Simulation summary

## diamond cubic Si (space group Fd-3m), interstitial Si, charge +1, spin 1/2, about C3v symmetry, nucleus: Si with 4 Si at 2.38 to 2.39 Å, 2.79 Å from the atom with the most spin
HSE06 results
remark: this charge is never the stable one; the isotropic part lacks core polarization
principal ²⁹Si hyperfine value (smallest in size): -91.1 MHz
principal ²⁹Si hyperfine value (middle in size): -92.4 MHz
principal ²⁹Si hyperfine value (largest in size): -92.4 MHz